DFT results

When ordered CsBa0.5Sr0.5F3 (space group P2_1/c, no. 14) is calculated with r²SCAN shifted to the HSE06 gap, the refractive index at long wavelengths is 1.48, the electronic permittivity is 2.19, the refractive index at 589 nm is 1.49, the birefringence at long wavelengths is 0.002, the birefringence at 589 nm is 0.002 and the Abbe number is 83.